We ran r²SCAN on MnAl₂ (No. 63) and found that its formation energy from the elements is -0.3 eV per atom.
We ran r²SCAN on ScTi₃Sb₂ (No. 107) and found that its number of electrons in occupied 5p states per Sb atom is 3.9 and its centroid of the occupied Sb 5p PDOS (EF = 0) is -3.62 eV.
When Ba₂CuZn₃Ge₄ (No. 115) is calculated with r²SCAN, the dip position in the reflection spectrum is 670 nm and the reflectance at the dip is 44 %.
When C₈H₁₄N₄S (No. 2) is calculated with r²SCAN+rVV10, the energy above the hull (EAH) is 195 meV/atom, the atomization energy per atom is 4.39 eV per atom and the mass per unit volume is 1.37 g/cm³.